Computed values

crystal & case & functional & remark & result \\
\hline
amorphous In-Ga-Zn oxide (In:Ga:Zn = 10:1:1) & O atom (bonded to 3 In; 1.75 Å from the defect) at an O vacancy (charge +2; the missing O was bonded to 3 In; nearest metals In at 1.7 Å, In at 2.3 Å, In at 2.4 Å, In at 3.1 Å and In at 3.3 Å) & LAK on r2SCAN geometries & such values missed their lab check; a learned potential made the glass; includes a lasting rearrangement of the glass & ¹⁷O quadrupolar coupling constant C_Q 4.61 MHz \\
amorphous InGaZnO4 (cooled at 3 K/ps) & O atom (bonded to 1 In and 2 Ga; 2.55 Å from the defect) at an O vacancy holding one H (charge -1; as H on metal; the missing O was bonded to 2 In and 1 Zn; nearest metals Zn at 1.4 Å, Ga at 1.5 Å, In at 2.4 Å, Zn at 2.9 Å and Zn at 3.5 Å) & LAK on r2SCAN geometries & such values missed their lab check; a learned potential made the glass; metals trap two of the electrons, and in HSE06 such forms are almost never as stable as charge +1 & ¹⁷O quadrupolar coupling constant C_Q 4.97 MHz \\
amorphous oxide with a metal composition of In:Ga:Zn = 4:2:3 & O atom (bonded to 3 In and 1 Ga; 2.50 Å from the defect) at an O vacancy holding two H (charge 0; as two H on metals; the missing O was bonded to 3 In; nearest metals In at 2.0 Å, In at 2.2 Å, In at 2.3 Å, Ga at 3.0 Å and Zn at 3.1 Å) & HSE06 on r2SCAN geometries & such values missed their lab check; a learned potential made the glass & ¹⁷O quadrupolar coupling constant C_Q -3.02 MHz \\
amorphous In-Ga-O with In:Ga = 2:1 & O atom (bonded to 2 In and 1 Ga; 3.00 Å from the defect) at an O vacancy (charge +2; the missing O was bonded to 3 In and 1 Ga; nearest metals In at 2.1 Å, Ga at 2.1 Å, In at 2.4 Å, In at 2.7 Å and Ga at 3.1 Å) & LAK on r2SCAN geometries & such values missed their lab check; a learned potential made the glass & ¹⁷O quadrupolar coupling constant C_Q 4.27 MHz \\
amorphous In-Ga oxide (In:Ga = 1:5) & O atom (bonded to 3 Ga; 3.40 Å from the defect) at interstitial H (charge -1; as a hydroxyl; nearest metals Ga at 2.6 Å, Ga at 2.6 Å, Ga at 2.7 Å, Ga at 2.8 Å and Ga at 2.8 Å) & LAK on r2SCAN geometries & such values missed their lab check; a learned potential made the glass; metals trap two of the electrons, and in HSE06 such forms are almost never as stable as charge +1; includes a lasting rearrangement of the glass & ¹⁷O quadrupolar coupling constant C_Q 4.19 MHz \\
amorphous In-Ga oxide (In:Ga = 3:1) & O atom (bonded to 4 In; 3.21 Å from the defect) at interstitial H (charge +1; as a hydroxyl; nearest metals In at 2.6 Å, In at 2.7 Å, In at 2.8 Å, Ga at 2.9 Å and In at 3.5 Å) & HSE06 on r2SCAN geometries & such values missed their lab check; a learned potential made the glass & ¹⁷O quadrupolar coupling constant C_Q -3.24 MHz \\
amorphous Ga-Zn-O with Ga:Zn = 1:2 & O atom (bonded to 1 Ga and 2 Zn; to 1 Ga and 3 Zn without the defect; 3.98 Å from the defect) at interstitial H (charge +1; as a hydroxyl; nearest metals Zn at 2.5 Å, Zn at 2.7 Å, Zn at 2.8 Å, Ga at 2.8 Å and Ga at 3.1 Å) & HSE06 on r2SCAN geometries & such values missed their lab check; a learned potential made the glass; includes a lasting rearrangement of the glass & ¹⁷O quadrupolar coupling constant C_Q -3.59 MHz \\
amorphous oxide with a metal composition of In:Ga:Zn = 5:1:6 & O atom (bonded to 2 In and 1 Ga; 2.87 Å from the defect) at an O vacancy holding two H (charge +2; as one H on metal and a hydroxyl; the missing O was bonded to 1 In, 1 Ga and 1 Zn; nearest metals Zn at 1.7 Å, Ga at 2.0 Å, In at 2.8 Å, Zn at 3.3 Å and Zn at 3.3 Å) & r2SCAN & such values missed their lab check; a learned potential made the glass & ¹⁷O quadrupolar coupling constant C_Q 4.41 MHz; quadrupolar asymmetry parameter ηQ 0.37 \\
amorphous In-Zn oxide (In:Zn = 2:1) & O atom (bonded to 4 In and 1 Zn; to 3 In and 1 Zn without the defect; 2.90 Å from the defect) at an O vacancy holding one H (charge -1; as H on metal; the missing O was bonded to 3 In and 1 Zn; nearest metals Zn at 1.8 Å, In at 1.8 Å, In at 2.2 Å, Zn at 2.9 Å and In at 3.2 Å) & HSE06 on r2SCAN geometries & such values missed their lab check; a learned potential made the glass; it may ionize in a larger cell; metals trap two of the electrons, and in HSE06 such forms are almost never as stable as charge +1 & ¹⁷O quadrupolar coupling constant C_Q -1.99 MHz \\
amorphous In-Ga-Zn oxide (In:Ga:Zn = 4:1:1) & O atom (bonded to 3 In; 3.08 Å from the defect) at an O vacancy holding one H (charge -1; as H on metal; the missing O was bonded to 4 In; nearest metals Ga at 1.7 Å, In at 1.7 Å, In at 1.8 Å, In at 3.2 Å and Zn at 3.6 Å) & HSE06 on r2SCAN geometries & such values missed their lab check; a learned potential made the glass; it may ionize in a larger cell; metals trap two of the electrons, and in HSE06 such forms are almost never as stable as charge +1 & ¹⁷O quadrupolar coupling constant C_Q 4.42 MHz \\
amorphous oxide with a metal composition of In:Ga:Zn = 3:1:2 & O atom (bonded to 2 In and 1 Zn; 3.31 Å from the defect) at interstitial H (charge -1; as a hydroxyl; nearest metals Ga at 2.4 Å, In at 2.6 Å, In at 2.7 Å, Zn at 3.3 Å and In at 3.6 Å) & LAK on r2SCAN geometries & such values missed their lab check; a learned potential made the glass; it may ionize in a larger cell; metals trap two of the electrons, and in HSE06 such forms are almost never as stable as charge +1 & ¹⁷O quadrupolar coupling constant C_Q 3.79 MHz \\
amorphous In-Ga-Zn oxide (In:Ga:Zn = 1:2:1) & O atom (bonded to 1 In and 2 Ga; 3.65 Å from the defect) at an O vacancy holding one H (charge -1; as H on metal; the missing O was bonded to 1 In and 2 Ga; nearest metals Ga at 1.9 Å, In at 2.5 Å, Ga at 2.7 Å, In at 3.0 Å and In at 3.6 Å) & HSE06 on r2SCAN geometries & such values missed their lab check; a learned potential made the glass; metals trap two of the electrons, and in HSE06 such forms are almost never as stable as charge +1; includes a lasting rearrangement of the glass & ¹⁷O quadrupolar coupling constant C_Q 6.56 MHz \\
amorphous In-Ga-Zn oxide (In:Ga:Zn = 5:1:3) & O atom (bonded to 3 In and 1 Zn; to 4 In without the defect; 1.46 Å from the defect) at an O vacancy holding one H (charge +1; as H on metal; the missing O was bonded to 3 In and 1 Zn; nearest metals Zn at 1.6 Å, In at 2.1 Å, In at 2.6 Å, Zn at 3.0 Å and In at 3.0 Å) & HSE06 on r2SCAN geometries & such values missed their lab check; a learned potential made the glass; the sign means little, as η is near 1 & ¹⁷O quadrupolar coupling constant C_Q 3.22 MHz \\
amorphous oxide with a metal composition of In:Ga:Zn = 3:1:1 & O atom (bonded to 3 In and 1 Ga; 2.60 Å from the defect) at an O vacancy holding one H (charge -1; as H on metal; the missing O was bonded to 3 In and 1 Ga; nearest metals Ga at 1.4 Å, In at 2.0 Å, In at 2.5 Å, In at 3.6 Å and Ga at 3.9 Å) & r2SCAN & such values missed their lab check; a learned potential made the glass; metals trap two of the electrons, and in HSE06 such forms are almost never as stable as charge +1 & ¹⁷O quadrupolar coupling constant C_Q -2.78 MHz; quadrupolar asymmetry parameter ηQ 0.45 \\
amorphous In-Ga-Zn oxide (In:Ga:Zn = 1:1:4) & O atom (bonded to 1 In and 3 Zn; 3.82 Å from the defect) at interstitial H (charge +1; as a hydroxyl; nearest metals Zn at 2.3 Å, Zn at 2.5 Å, Zn at 2.5 Å, In at 2.6 Å and Ga at 2.7 Å) & r2SCAN & such values missed their lab check; a learned potential made the glass & ¹⁷O quadrupolar coupling constant C_Q 2.63 MHz; quadrupolar asymmetry parameter ηQ 0.74 \\
amorphous In-Zn-O with In:Zn = 1:3 & O atom (bonded to 1 In and 3 Zn; 3.40 Å from the defect) at an O vacancy holding one H (charge +1; as H on metal; the missing O was bonded to 3 In and 1 Zn; nearest metals Zn at 2.0 Å, In at 2.1 Å, In at 2.2 Å, In at 2.7 Å and Zn at 2.8 Å) & HSE06 on r2SCAN geometries & such values missed their lab check; a learned potential made the glass; the sign means little, as η is near 1 & ¹⁷O quadrupolar coupling constant C_Q -2.20 MHz \\
amorphous oxide with a metal composition of In:Ga:Zn = 1:3:2 & O atom (bonded to 2 Ga and 1 Zn at 1.85 to 2.00 Å), non-defective cell, melt-quench realization 7 & HSE06 on r2SCAN geometries & such values missed their lab check; a learned potential made the glass & ¹⁷O quadrupolar coupling constant C_Q 6.26 MHz \\
amorphous oxide with a metal composition of In:Ga:Zn = 2:2:1 & O atom (bonded to 3 In and 1 Ga at 2.09 to 2.18 Å), non-defective cell, melt-quench realization 2 & LAK on r2SCAN geometries & such values missed their lab check; a learned potential made the glass & ¹⁷O quadrupolar coupling constant C_Q 1.50 MHz \\
amorphous oxide with a metal composition of In:Ga:Zn = 3:2:1 & O atom (bonded to 1 In and 2 Ga; 3.47 Å from the defect) at interstitial H (charge +1; as a hydroxyl; nearest metals Ga at 2.4 Å, Zn at 2.5 Å, Ga at 3.1 Å, In at 3.2 Å and Zn at 3.7 Å) & HSE06 on r2SCAN geometries & such values missed their lab check; a learned potential made the glass & ¹⁷O quadrupolar coupling constant C_Q 6.43 MHz \\
amorphous oxide with a metal composition of In:Ga:Zn = 1:3:6 & O atom (bonded to 1 In and 3 Zn; 2.52 Å from the defect) at interstitial H (charge -1; as a hydroxyl; nearest metals Zn at 2.4 Å, Zn at 2.4 Å, In at 2.6 Å, Zn at 2.7 Å and Zn at 2.7 Å) & HSE06 on r2SCAN geometries & such values missed their lab check; a learned potential made the glass; metals trap two of the electrons, and in HSE06 such forms are almost never as stable as charge +1 & ¹⁷O quadrupolar coupling constant C_Q 1.24 MHz \\
amorphous oxide with a metal composition of In:Ga:Zn = 2:1:1 & O atom (bonded to 2 In and 1 Ga at 2.02 to 2.06 Å), non-defective cell, melt-quench realization 7 & HSE06 on r2SCAN geometries & such values missed their lab check; a learned potential made the glass & ¹⁷O quadrupolar coupling constant C_Q 6.01 MHz \\
amorphous oxide with a metal composition of In:Ga:Zn = 1:1:2 & O atom (bonded to 2 Ga and 1 Zn at 1.87 to 1.91 Å), non-defective cell, melt-quench realization 6 & HSE06 on r2SCAN geometries & such values missed their lab check; a learned potential made the glass & ¹⁷O quadrupolar coupling constant C_Q 6.96 MHz \\